Computed values

Crystal	Space group	System	Method	Remark	Result
amorphous SiO2 with 4.1 Si-CH3 per nm²	-	O atom (in O2; bonded to O, and to C of the surface) of reacted O2 (turned into CH3O2 (with CH3 from the slab, on Si)), coverage 0.69 per nm²	r2SCAN+rVV10	one small patch, and a learned potential made the glass; other products may be lower	length of the O–O bond 1.47 Å; adsorbate–surface O–C bond length 1.41 Å; Δz above the uppermost heavy atom of the adsorbate-free surface -0.6 Å
bixbyite In2O3	Ia-3	interstitial O, charge +1, C1 symmetry	RPBE at r2SCAN's lattice	-	O–O bond length at the defect 1.389 Å
InGaZnO4	P2/m	O interstitial paired with an O interstitial, row-type Ga/Zn arrangement, net charge: -2, defect symmetry: C1	RPBE at r2SCAN's lattice	the structure may be metastable in r2SCAN; may depend on the cell's size and k-points	O–O bond length at the defect 1.507 Å; ⟨d(O–Ga)⟩ over 2 Ga neighbours of the defect O closest to Ga 1.867 Å
monoclinic HfO2	P21/c	Sn-for-Hf substitution paired with an O interstitial, C1 geometry, q = +1	PBEsol at r2SCAN's lattice	-	O–O bond length at the defect 1.401 Å